First-principles data

Compound & Space group & Case & experimental value & Theory & Remark & Result \\
\hline
ZnY$_2$ScC & P4/mmm & - & - & DFT (r2SCAN) & - & ρ$_{calc}$ 4.634 g/cc; mean nearest-neighbour distance 2.532 angstrom; lattice parameter along the a axis 4.936 angstrom; unit-cell parameter c 4.415 angstrom; mean distance between the zinc site and the 12 closest atoms 3.371 angstrom \\
ZrS$_2$ & P6$_3$mc & - & ZrS2 (hexagonal, P-3m1): density = 3.82 g/cm³ (298 K) & r²SCAN+D3(BJ) & - & ρ$_{calc}$ 3.743 g/cc; mean nearest-neighbour distance 2.563 angstrom; lattice parameter along the a axis 3.672 angstrom; unit-cell parameter c 11.80 angstrom; mean distance between the zirconium site and the 6 closest atoms 2.563 angstrom \\
HfSnSSe$_3$ & Cm & - & - & r²SCAN+D3(BJ) & - & ρ$_{calc}$ 6.244 g/cc; mean nearest-neighbour distance 2.645 angstrom; lattice parameter along the a axis 6.503 angstrom; unit-cell parameter b 3.754 angstrom; unit-cell parameter c 12.33 angstrom; lattice angle β of the conventional cell 90.00 ° \\
In$_2$BNP$_2$ & Cm & - & - & DFT (r2SCAN) & - & ρ$_{calc}$ 5.118 g/cc; mean nearest-neighbour distance 1.935 angstrom; lattice parameter along the a axis 11.85 angstrom; unit-cell parameter b 3.601 angstrom; unit-cell parameter c 5.295 angstrom; lattice angle β of the conventional cell 114.7 ° \\
SrLa & P-6m2 & - & - & DFT (r2SCAN) & - & ρ$_{calc}$ 4.170 g/cc; mean nearest-neighbour distance 3.962 angstrom; lattice parameter along the a axis 3.962 angstrom; unit-cell parameter c 6.636 angstrom; mean distance between the strontium site and the 12 closest atoms 3.996 angstrom \\
Li$_2$SiS$_3$ & Imm2 & - & Li2SiS3 (equilibrium orthorhombic, Cmc21): density = 1.97 g/cm³ (calculated from lattice parameters) & DFT (r2SCAN) & - & ρ$_{calc}$ 1.993 g/cc; mean nearest-neighbour distance 2.197 angstrom; lattice parameter along the a axis 3.588 angstrom; unit-cell parameter b 11.37 angstrom; unit-cell parameter c 5.645 angstrom; mean distance between the silicon site and the 4 closest atoms 2.161 angstrom \\
Mg2Zn2STeSe2 & Pmm2 & - & - & DFT (r2SCAN) & - & ρ$_{calc}$ 4.109 g/cc; mean nearest-neighbour distance 2.474 angstrom; lattice parameter along the a axis 4.141 angstrom; unit-cell parameter b 8.296 angstrom; unit-cell parameter c 5.846 angstrom; average distance from Te to its 4 nearest neighbors 2.676 angstrom \\
RuNiCuAl$_3$ & P4mm & - & - & DFT (r2SCAN) & - & ρ$_{calc}$ 6.628 g/cc; mean nearest-neighbour distance 2.525 angstrom; lattice parameter along the a axis 2.975 angstrom; unit-cell parameter c 8.612 angstrom; mean distance between the ruthenium site and the 14 closest atoms 2.714 angstrom \\
SrMg$_3$O$_4$ & Pm$\bar{3}$m & - & - & hybrid DFT (HSE06) & - & ρ$_{calc}$ 3.938 g/cc; mean nearest-neighbour distance 2.279 angstrom; lattice parameter along the a axis 4.558 angstrom; mean distance between the magnesium site and the 6 closest atoms 2.279 angstrom \\
fluorite-type CoSi2 & Fm-3m & -1% biaxial strain in the (001) plane & unstrained CoSi2 (cubic, Fm-3m): density = 4.95 g/cm³ & DFT (r2SCAN) & - & ρ$_{calc}$ 5.131 g/cc; mean nearest-neighbour distance 2.296 angstrom; minimum first-shell distance around Co 2.296 angstrom; longest Co bond length in the first coordination shell 2.296 angstrom; ε$_⊥$ (normal to the (001) plane) 1.266 % \\
PtMnS$_4$ & P2/m & - & - & r²SCAN+rVV10 & not the ground state & ρ$_{calc}$ 5.557 g/cc; mean nearest-neighbour distance 2.359 angstrom; lattice parameter along the a axis 5.485 angstrom; unit-cell parameter b 3.461 angstrom; unit-cell parameter c 5.955 angstrom; lattice angle β of the conventional cell 90.27 ° \\
ZrTiCu & Imma & - & - & DFT (r2SCAN) & - & ρ$_{calc}$ 6.527 g/cc; mean nearest-neighbour distance 2.759 angstrom; lattice parameter along the a axis 5.313 angstrom; unit-cell parameter b 5.317 angstrom; unit-cell parameter c 7.300 angstrom; mean distance between the copper site and the 12 closest atoms 2.859 angstrom \\
BaSrMgP$_2$ & Cm & - & - & DFT (r2SCAN) & - & ρ$_{calc}$ 3.579 g/cc; mean nearest-neighbour distance 2.811 angstrom; lattice parameter along the a axis 16.69 angstrom; unit-cell parameter b 4.410 angstrom; unit-cell parameter c 7.847 angstrom; lattice angle β of the conventional cell 90.49 ° \\
VZnAg$_{2}$Te$_{4}$ & I$\bar{4}$, #82 & - & - & DFT (r2SCAN) & - & ρ$_{calc}$ 5.791 g/cc; mean nearest-neighbour distance 2.642 angstrom; lattice parameter along the a axis 6.320 angstrom; unit-cell parameter c 12.10 angstrom; mean distance between the vanadium site and the 4 closest atoms 2.583 angstrom \\
NbCo$_2$Si$_2$ & I4/mmm & - & - & DFT-PBEsol & - & ρ$_{calc}$ 7.103 g/cc; mean nearest-neighbour distance 2.316 angstrom; average distance from Co to its 4 nearest neighbors 2.198 angstrom \\
C15 NbCo2 & Fd-3m & +3% biaxial strain in the (001) plane & - & DFT (r2SCAN) & - & ρ$_{calc}$ 9.113 g/cc; mean nearest-neighbour distance 2.485 angstrom; minimum first-shell distance around Nb 2.724 angstrom; longest Nb bond length in the first coordination shell 2.924 angstrom; ε$_⊥$ (normal to the (001) plane) -2.593 % \\
RbSnInBr$_6$ & P312 & - & - & DFT-PBEsol & - & ρ$_{calc}$ 3.842 g/cc; mean nearest-neighbour distance 2.802 angstrom; lattice parameter along the a axis 7.367 angstrom; unit-cell parameter c 7.341 angstrom; average distance from Br to its 2 nearest neighbors 2.825 angstrom \\
BaPt$_4$Mg & F$\bar{4}$3m & - & - & DFT (r2SCAN) & - & ρ$_{calc}$ 13.47 g/cc; mean nearest-neighbour distance 2.883 angstrom; lattice parameter along the a axis 7.745 angstrom; mean distance between the magnesium site and the 16 closest atoms 3.245 angstrom \\
Au$_2$ZnSnSeTe$_3$ & Cm & - & - & DFT-PBEsol & - & ρ$_{calc}$ 7.317 g/cc; mean nearest-neighbour distance 2.593 angstrom; lattice parameter along the a axis 8.719 angstrom; unit-cell parameter b 8.753 angstrom; unit-cell parameter c 7.562 angstrom; lattice angle β of the conventional cell 125.1 ° \\
Sr2Mg4BiSb3 & Amm2 & - & - & hybrid DFT (HSE06) & - & ρ$_{calc}$ 4.730 g/cc; mean nearest-neighbour distance 3.036 angstrom; lattice parameter along the a axis 6.363 angstrom; unit-cell parameter b 6.364 angstrom; unit-cell parameter c 14.68 angstrom; average distance from Bi to its 4 nearest neighbors 2.936 angstrom \\
Mg$_2$S$_3$O & P2$_1$ & - & - & DFT (r2SCAN) & - & ρ$_{calc}$ 2.711 g/cc; mean nearest-neighbour distance 2.004 angstrom; lattice parameter along the a axis 5.845 angstrom; unit-cell parameter b 5.754 angstrom; unit-cell parameter c 5.857 angstrom; lattice angle β of the conventional cell 90.27 ° \\
Ca2MnAg3Ge4 & C222 & - & - & DFT (r2SCAN) & - & ρ$_{calc}$ 6.210 g/cc; mean nearest-neighbour distance 2.661 angstrom; lattice parameter along the a axis 6.062 angstrom; unit-cell parameter b 10.92 angstrom; unit-cell parameter c 6.051 angstrom; average distance from Ag to its 4 nearest neighbors 2.653 angstrom \\
Hf$_2$ZrAg & P4/mmm & - & - & DFT (r2SCAN) & - & ρ$_{calc}$ 10.95 g/cc; mean nearest-neighbour distance 3.030 angstrom; lattice parameter along the a axis 3.189 angstrom; unit-cell parameter c 8.291 angstrom; mean distance between the zirconium site and the 8 closest atoms 3.132 angstrom \\
BiSe$_2$S$_3$F & P1 & - & - & rVV10 & - & ρ$_{calc}$ 4.581 g/cc; mean nearest-neighbour distance 2.214 angstrom; lattice parameter along the a axis 4.363 angstrom; unit-cell parameter b 4.781 angstrom; unit-cell parameter c 8.963 angstrom; Bi-site bond distance averaged over the first neighbor shell 2.232 angstrom \\
Ca$_4$Zn$_4$Si$_3$Ge & Imm2 & - & - & DFT (r2SCAN) & - & ρ$_{calc}$ 3.780 g/cc; mean nearest-neighbour distance 2.676 angstrom; lattice parameter along the a axis 4.207 angstrom; unit-cell parameter b 16.57 angstrom; unit-cell parameter c 7.292 angstrom; average distance from Si to its 3 nearest neighbors 2.423 angstrom \\
Mg4N2Se & Cmcm & - & - & DFT (r2SCAN) & - & ρ$_{calc}$ 3.465 g/cc; mean nearest-neighbour distance 2.199 angstrom; lattice parameter along the a axis 3.342 angstrom; unit-cell parameter b 10.95 angstrom; unit-cell parameter c 10.70 angstrom; Mg-site bond distance averaged over the first neighbor shell 2.200 angstrom \\
RbK3Ag4Se4 & I4mm & - & - & hybrid DFT (HSE06) & - & ρ$_{calc}$ 4.857 g/cc; mean nearest-neighbour distance 2.997 angstrom; lattice parameter along the a axis 6.465 angstrom; unit-cell parameter c 15.54 angstrom; average distance from K to its 9 nearest neighbors 3.426 angstrom; average distance from Rb to its 9 nearest neighbors 3.479 angstrom \\
As$_3$GaN$_4$ & P$\bar{4}$m2 & - & - & DFT (r2SCAN) & - & ρ$_{calc}$ 5.250 g/cc; mean nearest-neighbour distance 1.981 angstrom; lattice parameter along the a axis 3.252 angstrom; unit-cell parameter c 10.48 angstrom; mean distance between the arsenic site and the 4 closest atoms 2.167 angstrom \\
Al$_4$TeS$_3$ & Cm & - & - & r²SCAN+D3(BJ) & - & ρ$_{calc}$ 2.811 g/cc; mean nearest-neighbour distance 2.360 angstrom; lattice parameter along the a axis 17.69 angstrom; unit-cell parameter b 3.713 angstrom; unit-cell parameter c 6.370 angstrom; lattice angle β of the conventional cell 110.5 ° \\
InGaSeS & Pm & - & - & DFT (r2SCAN) & - & ρ$_{calc}$ 4.092 g/cc; mean nearest-neighbour distance 2.434 angstrom; lattice parameter along the a axis 6.916 angstrom; unit-cell parameter b 3.786 angstrom; unit-cell parameter c 9.748 angstrom; lattice angle β of the conventional cell 110.0 ° \\
AsSeI & P3m1 & - & - & rev-vdW-DF2 & - & ρ$_{calc}$ 5.435 g/cc; mean nearest-neighbour distance 2.770 angstrom; lattice parameter along the a axis 3.906 angstrom; unit-cell parameter c 6.493 angstrom; mean distance between the iodine site and the 3 closest atoms 3.011 angstrom \\
Sc2Y & I4/mmm & - & - & DFT-PBEsol & - & ρ$_{calc}$ 3.824 g/cc; mean nearest-neighbour distance 3.249 angstrom; lattice parameter along the a axis 3.336 angstrom; unit-cell parameter c 13.95 angstrom; mean distance between the scandium site and the 12 closest atoms 3.303 angstrom \\